First-principles data

* Ga-Zn-O in the amorphous phase (Ga:Zn at. ratio 5:1), O atom (bonded to 2 Ga and 1 Zn; to 2 Ga and 2 Zn without the defect; 1.98 Å from the defect) at an O vacancy holding one H (charge +1; as H on metal; the missing O was bonded to 3 Ga; nearest metals Ga at 1.9 Å, Ga at 2.0 Å, Ga at 2.1 Å, Ga at 3.0 Å and Ga at 3.5 Å): r²SCAN (remark: such values missed their lab check; a learned potential made the glass) ¹⁷O NMR quadrupolar coupling parameter C_Q 5.71 MHz, EFG asymmetry parameter η 0.32
* amorphous In-Ga-Zn-O (In:Ga:Zn = 2:3:1), O atom (bonded to 2 In and 1 Ga at 1.85 to 2.14 Å), pristine structure from quench run 4: HSE06 on r2SCAN geometries (remark: such values missed their lab check; a learned potential made the glass) ¹⁷O NMR quadrupolar coupling parameter C_Q 4.92 MHz
* amorphous Ga-Zn oxide (Ga:Zn = 2:1), O atom (bonded to 2 Ga and 1 Zn; 2.94 Å from the defect) at an O vacancy (charge 0; the missing O was bonded to 2 Ga and 1 Zn; nearest metals Ga at 1.2 Å, Ga at 1.5 Å, Zn at 2.7 Å, Ga at 3.5 Å and Zn at 3.6 Å): HSE06 on r2SCAN geometries (remark: such values missed their lab check; a learned potential made the glass; includes a lasting rearrangement of the glass) ¹⁷O NMR quadrupolar coupling parameter C_Q 5.52 MHz
* a-InGaZnO4 cooled at a rate of 3 × 10¹² K/s, O atom (bonded to 1 In and 3 Ga; to 1 In and 2 Ga without the defect; 3.62 Å from the defect) at interstitial H (charge -1; as a hydroxyl; nearest metals Zn at 2.5 Å, In at 2.6 Å, In at 2.7 Å, In at 2.7 Å and In at 2.7 Å): LAK on r2SCAN geometries (remark: such values missed their lab check; a learned potential made the glass; metals trap two of the electrons, and in HSE06 such forms are almost never as stable as charge +1; includes a lasting rearrangement of the glass) ¹⁷O NMR quadrupolar coupling parameter C_Q 2.15 MHz